Calculated properties

## Al10 Nb1 W1 (R-3), uniaxially strained by +2% along [0001]
r²SCAN results
calculated band gap: 0.00 eV

## α-Cs3Sb2Cl9 (P321)
revPBE+D3(BJ) results
hole mass (harmonic mean over directions): 0.913 m_e

## P1 Sb1 Sc1 Ta1 (P-6m2), uniaxially strained by -1.2% along [0001]
PBEsol results
volume: 19.5 Å³ per atom

## Ca1 Cu1 P1 (P63/mmc)
rev-vdW-DF2 results
volume: 18.5 Å³ per atom

## RuRhCo2Al4 (Pmm2), -0.8% uniaxial strain along [010]
PBEsol results
volume: 12.2 Å³ per atom

## Co1 Li1 O1 Se1 (R3m), P = 3 GPa
PBEsol results
lattice constant a: 3.122 Å
lattice constant c: 16.65 Å
density: 5.700 g/cm³
mean distance to the nearest neighbour: 2.065 Å
shortest distance from Co to its first shell of neighbours: 2.116 Å
longest distance from Co to its first shell of neighbours: 2.228 Å

## Al1 Ga1 N2 (P3m1), (0001) biaxial strain, ε = -2%
HSE06@PBE results
calculated band gap: 4.16 eV

## melilite-type Ba2ZnGe2O7
LDA results
electron effective mass: 0.37 electron masses